First-principles data

Crystal & Symmetry & System & Method & Remark & Result \\
\hline
cubic yttrium sesquioxide & - & complex of Y-site Si and Y-site Ca (SiY–CaY), lowest-energy structure taken separately for each charge & DD-r2SCAN & the supercell may bias an open shell's anisotropy; not checked against measurements & minimum dE_f/dε over defect orientations for biaxial tensile strain in the (001) plane, q = +1, E$_{F}$ at the VBM 54 meV/%; maximum dE_f/dε over defect orientations for biaxial tensile strain in the (001) plane, q = +1, E$_{F}$ at the VBM 123 meV/%; rate of change of the formation energy with uniaxial-stress tensile strain along [110], q = +1, Fermi energy at the valence band edge, lowest value over orientations 11 meV/%; strain coefficient of the formation energy (tension positive) for uniaxial loading along [110] with free lateral relaxation, most positive over orientations, charge +1, Fermi level at E$_{V}$ 67 meV/% \\
alpha-quartz SiO2 & P3221 & Ga on Si's site next to P on Si's site, charge +1, spin 1/2, about C1 symmetry, nucleus: Ga with 4 O at 1.75 to 1.92 Å, part of the defect, 1.92 Å from the atom with the most spin & r2SCAN on HSE06 geometries & HSE06, which gave the structure, may spread the hole too far; the sign means little, as η is near 1 & C$_{Q}$(⁶⁹Ga) -41.6 MHz \\
isolated Bi adatom on Rh(110) & - & - & DFT (PBEsol) & - & ΔE for adatom–surface atom exchange 1.027 eV \\
alpha-Al2O3 & R-3c & Pb on Al's site, charge 0, spin 1/2, about C3 symmetry, nucleus: Pb with 6 O at 2.10 to 2.33 Å, part of the defect and with the most spin & DD-PBE0 on HSE06 geometries & the isotropic part lacks core polarization & ²⁰⁷Pb isotropic hyperfine constant A$_{iso}$ 43571 MHz; b for ²⁰⁷Pb (A∥ = a + 2b) 48.1 MHz \\
added Ga atom in a-HfO$_{2}$ & - & charge state q = +1, electron chemical potential at midgap, average over the cells' most stable sites & r2SCAN meta-GGA & not checked against measurements; a learned potential made the glass; the glass settled further in some cells & solution energy with respect to elemental bulk Ga 0.87 eV; dissolution energy with respect to a free Ga atom -1.97 eV \\
initially clean asymmetric-dimer Si(100)-p(2×2) with HBr added to a coverage of 6.8 × 10¹⁴ cm⁻² & - & recoil ejection of Br from the surface, kick along the outward normal to the Br atom, which has 1 Br-Si bond to the surface and is outermost, 1.18 nm² cell at 0 K, one trajectory after a recoil of 4.076 eV, the departing fragment being the kicked atoms with any ligands that hung on them, less any that have broken away & r2SCAN molecular dynamics & may be off, as the trajectory didn't conserve energy well & rise of the departing fragment at 583.79 fs 3.51 angstrom; rise of the departing fragment at 823.59 fs 4.00 angstrom \\
clean Cu(111) & - & C atom (bonded to 3 H and Si; one of 2 alike) of intact adsorbed SiH2Me2, surface coverage 1.14 nm⁻² & RPBE ΔSCF on r2SCAN+rVV10 geometries & not checked against measurements & core-level C 1s binding-energy shift (relative to C bonded to 3 H and Si in gaseous SiH2Me2, after adding the adsorbate-free surface's work function) -1.43 eV \\
first transition state in the aqueous cleavage of the Si-N bond of Si(CH3)2(NH2)-NHSiH3 (a cluster model of SiCN) by HF with HCl & - & 3 further explicit waters, etchant at 1 mol/L, its parts already together, associative path; at this point: Si-F forms and 3 H transfers & B3LYP-D4/C-PCM & - & Si–N distance to the leaving group 1.743 angstrom; modulus of the imaginary frequency ω$_{i}$ 172 cm^-1; r(Si–F, forming) 2.330 angstrom; angle between the forming bond and the leaving-group bond 79 ° \\
indium gallium zinc oxide & P2/m, monoclinic & oxygen divacancy (VO–VO), Ga and Zn ordered in rows, charge +1, spin 1/2, on the O site with 3 In and 1 Zn at a mean 2.12 Å and the O site with 3 In and 1 Zn at a mean 2.12 Å, about C2h symmetry & HSE06 hybrid DFT & this charge is never the stable one & total net spin on gallium atoms 0.02 electrons; total net spin on indium atoms 0.45 electrons; total net spin on oxygen atoms 0.38 electrons; total net spin on zinc atoms 0.15 electrons \\
interstitial O near the interfaces of the Si(110)/SiO$_{2}$/HfO$_{2}$ stack & - & 1.6 Å into the amorphous HfO2 from interface 3, the second interface of SiO2 with HfO2, bonded to 2 Hf + 1 O at charge 0, bonded to 3 Hf at charge -2 & HSE06 hybrid DFT & one site in one model; its depth differs with its charge & integrated spin density in charge state -1 1 μB; distance from the O atom to its nearest bonded neighbor, Hf, in the -1 charge state 2.084 angstrom; intrinsic atomic orbital (IAO) partial charge of O in charge state -1 -0.49 e; largest Hirshfeld atomic magnetic moment, on O, in charge state -1 0.77 μB \\
Ta$_{2}$O$_{5}$ (amorphous) & - & reaction Ta-O + H2S → Ta-SH + H-O of one molecule with one Ta-O bond, a single typical 1.9 Å bond between the attacked Ta (bound to 6 O) and the leaving O (bound to 2 Ta, bond angle 141°) & PBE0-D3(BJ) on r2SCAN+rVV10 geometries & the same calculation in r2SCAN+rVV10 missed its lab check on reaction energies; a learned potential made the glass; other bonds change too; the search is unsure in glasses with a metal; the attacked bond doesn't fully break & net reaction energy E$_{rxn}$ (reference: molecule in vacuum and empty glass matrix, negative values favorable) 1.50 eV \\
monoclinic hafnium(IV) oxide & - & complex of Hf-site Ta and Hf-site La (TaHf–LaHf), lowest-energy structure taken separately for each charge & HSE06 hybrid DFT & the supercell may bias an open shell's anisotropy; not checked against measurements & biaxial strain coefficient of the formation energy ((001) plane, tensile strain positive) in charge state +1, Fermi energy at the valence-band maximum -133 meV/%; ∂E$_{form}$/∂ε for [100] uniaxial loading with free lateral relaxation, tensile strain positive, charge +1, Fermi energy at the VBM 3 meV/% \\
CO adsorbed on GaAs(110), with one OH on each top Ga and one H on each top As & - & coverage 0.74 per nm², intact & r2SCAN+rVV10 & the surface is metastable, as it has a lower form; at best metastable, as a reacted form is lower in r2SCAN+rVV10 & adsorbate net charge from Bader analysis 0.00 e; VL shift upon adsorption -0.04 eV \\
m-zirconium(IV) oxide & - & complex of Zr-site Sr and O-site C (SrZr–CO), charge +2, on the O site with 3 Zr at 2.05 to 2.16 Å, atom: O with 1 C at 1.31 Å, 2 Zr at 2.16 to 2.35 Å and 1 Sr at 2.40 Å, 1.3 Å from the defect & PBEsol ΔSCF on r2SCAN geometries & such values missed their lab check & O 1s core-level shift relative to the same site in the perfect crystal 3.12 eV; O 1s BE shift referenced to the mean over O sites in the pristine host 2.90 eV \\
elemental ruthenium & Fm-3m, cubic & under uniaxial compression along [100], all other stress components relaxed & r2SCAN meta-GGA & run without spin, though a magnetic state lies lower at the highest stress & transverse strain ε$_{⊥}$ orthogonal to [010] and the load under an applied compressive strain of 0.8% 0.3 %; transverse strain ε$_{⊥}$ orthogonal to [010] and the load under an applied compressive strain of 2% 0.7 %; transverse strain ε$_{⊥}$ orthogonal to [010] and the load under an applied compressive strain of 4% 1.4 %; transverse strain ε$_{⊥}$ orthogonal to [010] and the load under an applied compressive strain of 6% 2.1 %; transverse strain ε$_{⊥}$ orthogonal to [010] and the load under an applied compressive strain of 8% 2.9 % \\
ordered AlSb$_{0.5}$As$_{0.5}$ & P-4m2, tetragonal & As-site Sn (SnAs), alloy with ordered site occupancies & DD-RSH-CAM & this method missed its lab check on levels & FWHM at 300 K of the luminescence from electron capture by a centre of charge 0 0.27 eV \\
clean Al(111) & - & ordered monolayer of C6H6O (R-OH → RO* + ½ H2, R = phenyl), molecules packed at 4.84 per nm², 2 to a cell & r2SCAN+rVV10 on rev-vdW-DF2 geometries & not checked against measurements & bare-surface work function Φ$_{0}$ 4.16 eV \\
isolated Ti adatom on Pd(111) & - & - & DFT (PBEsol) & the same calculation in r2SCAN+rVV10 missed its lab check on barriers & lowest-barrier direction's hop activation energy 0.179 eV \\
a-GaZnO (Ga:Zn = 1:5) & - & Zn atom (neighbours O at 1.97, 1.98 and 2.00 Å; H at 1.68 Å; nearest metal Ga at 3.12 Å; 1.68 Å from the defect) at an O vacancy holding one H (charge +1; as H on metal; the missing O was bonded to 1 Ga and 3 Zn; nearest metals Zn at 1.7 Å, Zn at 2.1 Å, Zn at 2.2 Å, Ga at 3.0 Å and Zn at 3.4 Å) & r2SCAN meta-GGA & such values missed their lab check; a learned potential made the glass & electric quadrupole interaction constant C_Q(⁶⁷Zn) -3.9 MHz; η$_{Q}$ 0.56 \\
β-Ga2O3 & C2/m & Fe on Ga's site next to Zn on Ga's site, charge -1, spin 5/2, on the Ga site with 4 O at a mean 1.84 Å and the Ga site with 6 O at a mean 2.00 Å, about C1 symmetry & PBEsol on HSE06 geometries & - & total net spin on iron atoms 4.03 electrons; total net spin on gallium atoms 0.06 electrons; total net spin on oxygen atoms 0.90 electrons; total net spin on zinc atoms 0.02 electrons \\
4H-SiC & P63mc & Re on Si's site, 4H polytype, charge +1, spin 1, on the quasi-cubic site of Si, about C3v symmetry, nucleus: Re with 4 C at 1.97 to 1.99 Å, part of the defect and with the most spin & r2SCAN on HSE06 geometries & - & N↑ − N↓ in the atom's Voronoi cell 1.371 electrons \\
zinc blende indium monophosphide & F-43m, cubic & complex of P-site S and P-site O (SP–OP), charge +1, spin 1/2, about Cs symmetry, nucleus: P with 4 In at 2.55 to 2.58 Å, 2.58 Å from the atom with the most spin, mean of 2 alike & r2SCAN on HSE06 geometries & this charge is never the stable one & N↑ − N↓ in the atom's Voronoi cell 0.050 electrons \\
NiCl$_{2}$ + HI → NiClI + HCl (gas-phase protonolysis) & - & - & ωB97X-D3(BJ) & - & entropy change of the reaction at 298 K and 1 bar 3.5 J/(mol K); ZPE contribution to the enthalpy of reaction 2.4 kJ/mol \\
amorphous In-Ga oxide (In:Ga = 1:5) & - & O atom (bonded to 1 In and 2 Ga; 3.93 Å from the defect) at an O vacancy (charge +2; the missing O was bonded to 3 Ga; nearest metals Ga at 2.2 Å, Ga at 2.3 Å, Ga at 2.3 Å, Ga at 3.4 Å and In at 3.4 Å) & r2SCAN meta-GGA & not checked against measurements; a learned potential made the glass; without the cell's charged background, about 0.2 eV higher per unit of positive charge; with the core hole its sign may differ & initial-state O 1s core-level binding energy shift relative to the O average in the defect-free film -0.26 eV; initial-state chemical shift of the O 1s XPS binding energy from the same atom's defect-free value 0.02 eV \\